Calculated properties

When an O atom (bonded to 3 In and 1 Ga; 3.22 Å from the defect) at interstitial H (charge +1; as a hydroxyl; nearest metals In at 2.7 Å, Zn at 2.8 Å, In at 2.8 Å, In at 3.1 Å and In at 3.1 Å) in amorphous InGaZnO4 generated with a cooling rate of 270 K/ps is calculated with r²SCAN (remark: not checked against measurements; a learned potential made the glass; includes a lasting rearrangement of the glass; without the cell's charged background, about 0.2 eV higher per unit of positive charge; with the core hole its sign may differ), the initial-state O 1s binding-energy shift (relative to its element's mean in the defect-free film) is 0.81 eV and the initial-state O 1s binding-energy shift (relative to the same atom without the defect) is -0.19 eV.